DFT results

[transition-state theory on r2SCAN+rVV10] amorphous SiO₂ surface with an OH density of 4.1 nm⁻², reaction [C2H3O2]* + Hf(NO3)4 → NO3* + [C2H3O2]Hf(NO3)3 at a full inhibitor layer of acetic acid (bound by AcOH + OH* → C2H3O2* + H2O; 3.4 per nm²), in-plane cell area 1.45 nm², pressure of the gas 10 Pa (remark: not checked against measurements; an unconfirmed saddle; one patch of a glass that a learned potential made; the slab has a lower form; with estimated vibrations): lg(r_net / s⁻¹) per site, competing pathways excluded, T = 150 °C = -9.4, lg(r_net / s⁻¹) per site, competing pathways excluded, T = 250 °C = -7.3, lg(r_net / s⁻¹) per site, competing pathways excluded, T = 350 °C = -6.7